{"formula": "4H-silicon carbide", "sg": "No. 186", "case": "(Al_Si + O_i) complex, energetically preferred configuration in each charge state", "xc": "HSE06", "remark": "not checked against measurements", "(+1/0) charge transition level above the VBM [eV]": 0.27, "pressure coefficient of the (+1/0) transition level relative to the valence band maximum [meV/GPa]": 2, "d(EC − ET)/dp, +1/0 level [meV/GPa]": 0}
{"formula": "tetragonal ordered AlSb0.5As0.5", "sg": "No. 115", "case": "Li_Al defect, atomically ordered alloy", "xc": "G0W0@r2SCAN + r2SCAN+rVV10 relaxation energies", "remark": "spin-orbit coupling matters here, and is left out; not converged with the cell's size; not checked against measurements", "(-1/-2) charge transition level above the VBM [eV]": 0.87}
{"formula": "monoclinic ZrO2", "sg": "P21/c", "case": "Ir on Zr's site, net spin 1 μB at charge 0 and 0 μB at charge -1", "xc": "HISS", "remark": "this method missed its lab check", "acceptor ionization energy (0/-1) [eV]": 3.10, "(0/-1) charge transition level below the CBM [eV]": 3.03}
{"formula": "monoclinic HfO2", "sg": "P21/c", "case": "interstitial Fe, net spin 3 μB at charge +1 and 2 μB at charge 0", "xc": "HSE06", "(+1/0) charge transition level above the VBM [eV]": 4.73, "donor ionization energy (+1/0) [eV]": 0.99}
{"formula": "corundum (alumina)", "case": "Ag_i defect, total magnetic moment 1 μB for q = +2 and 0 μB for q = +1", "xc": "HSE06", "remark": "the same atoms are lower as another defect", "(+2/+1) charge transition level above the VBM [eV]": 1.91, "(+2/+1) charge transition level below the CBM [eV]": 6.21}
{"formula": "c-silicon", "case": "(Au_Si + Si_i) complex, net magnetization 1 μB (q = 0), 0 μB (q = -1), metastable geometry for q = 0", "xc": "HSE06", "remark": "it has rearranged away from the named sites; one charge is never the lowest (negative U)", "acceptor ionization energy (0/-1) [eV]": 0.64, "(0/-1) charge transition level below the CBM [eV]": 0.50}
{"formula": "cubic gallium arsenide", "case": "Ag_Ga defect, total magnetic moment 1 μB for q = -1 and 0 μB for q = -2", "xc": "HSE06", "(-1/-2) charge transition level above the VBM [eV]": 0.58, "(-1/-2) charge transition level below the CBM [eV]": 0.77, "measured": "GaAs (F-43m): defect level above the valence band = 0.238 eV (for Ag, acceptor, second of two levels)"}
{"formula": "Ge4SeS3", "sg": "P-1", "case": "Au on Ge's site, an ordered alloy, on the 2i site with 2 S + 1 Se neighbours at a mean 2.48 Å", "xc": "DD-RSH-CAM", "remark": "spin-orbit coupling matters here, and is left out; less sure for a partly filled d or f shell; a charge may not be stable; this method missed its lab check", "(+1/0) charge transition level above the VBM [eV]": 0.05, "donor ionization energy (+1/0) [eV]": 1.52, "acceptor ionization energy (0/-1) [eV]": 0.20, "(0/-1) charge transition level below the CBM [eV]": 1.37}
{"formula": "rutile TiO2", "sg": "P42/mnm", "case": "Mo on Ti's site, net spin 0 μB at charge +2 and 1 μB at charge +1", "xc": "HISS", "remark": "depends on the cell's size; this method missed its lab check", "(+2/+1) charge transition level above the VBM [eV]": 2.42, "(+2/+1) charge transition level below the CBM [eV]": 1.73}
{"formula": "α-gallium nitride", "case": "(Mn_Ga + Sn_Ga) complex, total magnetic moment 3 μB for q = +2 and 4 μB for q = +1", "xc": "HISS", "remark": "the pair isn't bound at some charges; this method missed its lab check", "(+2/+1) charge transition level above the VBM [eV]": 0.44, "(+2/+1) charge transition level below the CBM [eV]": 3.62}